Simulation summary

According to PET-OMat-S (machine-learned potential), Mg2FeCu3 [R-3m] (remark: not the ground state) has a C44 of 31.83 GPa, a Voigt-Reuss-Hill Poisson ratio ν_VRH of 0.311, a longitudinal wave velocity of the polycrystalline aggregate of 5.014 km s⁻¹, a polycrystalline transverse sound velocity of 2.627 km s⁻¹ and a Debye temperature from elastic constants of 357.8 K.